Computed values

We ran r2SCAN on an O atom (bonded to 2 In, 1 Ga and 1 Zn; 3.57 Å from the defect) at an O vacancy (charge 0; the missing O was bonded to 2 In and 2 Ga; nearest metals Ga at 1.7 Å, In at 1.8 Å, In at 2.4 Å, Ga at 2.5 Å and In at 3.3 Å) in amorphous InGaZnO4 of low density (5.53 g/cm³) (remark: not checked against measurements; a learned potential made the glass; with the core hole its sign may differ) and found that its O 1s BE shift (initial state only) vs. mean O BE of the defect-free film is 0.02 eV and its initial-state O 1s core-level binding energy shift relative to the same atom in the defect-free structure is -0.16 eV. When an O atom (bonded to 3 Ga; 3.34 Å from the defect) at interstitial H (charge +1; as a hydroxyl; nearest metals Ga at 2.4 Å, Ga at 2.4 Å, Ga at 2.7 Å, Ga at 2.7 Å and Ga at 2.7 Å) in a-Ga2O3 is calculated with r2SCAN (remark: not checked against measurements; a learned potential made the glass; without the cell's charged background, about 0.2 eV higher per unit of positive charge; with the core hole its sign may differ), the O 1s BE shift (initial state only) vs. mean O BE of the defect-free film is 0.38 eV and the initial-state O 1s core-level binding energy shift relative to the same atom in the defect-free structure is 0.40 eV. We ran r2SCAN on an O atom (bonded to 2 Ga and 1 Zn; 3.58 Å from the defect) at an O vacancy holding one H (charge +1; as H on metal; the missing O was bonded to 2 Ga and 1 Zn; nearest metals Ga at 1.8 Å, Ga at 2.1 Å, Ga at 3.2 Å, Zn at 3.4 Å and Zn at 3.4 Å) in In-Ga-Zn oxide (amorphous, 1:1:2 metal atomic ratio) (remark: not checked against measurements; a learned potential made the glass; includes a lasting rearrangement of the glass; without the cell's charged background, about 0.2 eV higher per unit of positive charge; with the core hole its sign may differ) and found that its O 1s BE shift (initial state only) vs. mean O BE of the defect-free film is 0.24 eV and its initial-state O 1s core-level binding energy shift relative to the same atom in the defect-free structure is -0.02 eV. When an O atom (bonded to 2 In and 1 Ga; 2.86 Å from the defect) at an O vacancy holding one H (charge -1; as H on metal; the missing O was bonded to 3 In; nearest metals In at 1.6 Å, In at 2.1 Å, Ga at 3.1 Å, In at 3.5 Å and In at 3.6 Å) in amorphous In-Ga-O with In:Ga = 1:1 is calculated with r2SCAN (remark: not checked against measurements; a learned potential made the glass; it may ionize in a larger cell; metals trap two of the electrons, and in HSE06 such forms are almost never as stable as charge +1; without the cell's charged background, about 0.2 eV higher per unit of positive charge; with the core hole its sign may differ), the O 1s BE shift (initial state only) vs. mean O BE of the defect-free film is -0.37 eV and the initial-state O 1s core-level binding energy shift relative to the same atom in the defect-free structure is 0.09 eV. When an O atom (neighbours Zn at 1.99 Å (which has 4 O), In at 2.12 Å (5 O), In at 2.16 Å (5 O)) in In-Ga-Zn oxide (amorphous, 5:1:6 metal atomic ratio) (defect-free, quenched sample 2) is calculated with r2SCAN (remark: not checked against measurements; a learned potential made the glass), the O 1s BE shift (initial state only) vs. mean O BE of the defect-free film is -0.34 eV. When an O atom (bonded to 3 In and 1 Ga; to 2 In and 1 Ga without the defect; 2.75 Å from the defect) at interstitial H (charge -1; as H on metal; nearest metals In at 1.7 Å, Ga at 2.3 Å, In at 3.0 Å, Ga at 3.2 Å and Ga at 3.2 Å) in amorphous In-Ga-O with In:Ga = 3:1 is calculated with r2SCAN (remark: not checked against measurements; a learned potential made the glass; the structure isn't a minimum in HSE06; usually not the lowest form at this charge; includes a lasting rearrangement of the glass; without the cell's charged background, about 0.2 eV higher per unit of positive charge; with the core hole its sign may differ), the O 1s BE shift (initial state only) vs. mean O BE of the defect-free film is 0.08 eV and the initial-state O 1s core-level binding energy shift relative to the same atom in the defect-free structure is -0.42 eV. We ran r2SCAN on an O atom (bonded to 2 In and 2 Zn; 3.08 Å from the defect) at interstitial H (charge -1; as a hydroxyl; nearest metals In at 2.6 Å, In at 2.6 Å, Zn at 2.7 Å, In at 2.7 Å and In at 2.9 Å) in amorphous In-Zn-O with In:Zn = 1:1 (remark: not checked against measurements; a learned potential made the glass; it may ionize in a larger cell; metals trap two of the electrons, and in HSE06 such forms are almost never as stable as charge +1; without the cell's charged background, about 0.2 eV higher per unit of positive charge; with the core hole its sign may differ) and found that its O 1s BE shift (initial state only) vs. mean O BE of the defect-free film is -0.06 eV and its initial-state O 1s core-level binding energy shift relative to the same atom in the defect-free structure is -0.15 eV. When an O atom (bonded to 3 In and 1 Zn; 3.73 Å from the defect) at interstitial H (charge -1; as H on metal; nearest metals Zn at 1.7 Å, In at 1.7 Å, Zn at 2.5 Å, In at 3.1 Å and In at 3.3 Å) in amorphous In-Ga-Zn oxide (In:Ga:Zn = 5:1:3) is calculated with r2SCAN (remark: not checked against measurements; a learned potential made the glass; usually not the lowest form at this charge; without the cell's charged background, about 0.2 eV higher per unit of positive charge; with the core hole its sign may differ), the O 1s BE shift (initial state only) vs. mean O BE of the defect-free film is -0.36 eV and the initial-state O 1s core-level binding energy shift relative to the same atom in the defect-free structure is 0.01 eV.